* Tl3Al2GaSe4Te2 (Cm): r2SCAN+D3(BJ) alloy formation enthalpy from the Cm parent compounds Tl<sub>3</sub>Ga<sub>3</sub>Se<sub>4</sub>Te<sub>2</sub> and Tl<sub>3</sub>Al<sub>3</sub>Se<sub>4</sub>Te<sub>2</sub> -19.26 meV atom⁻¹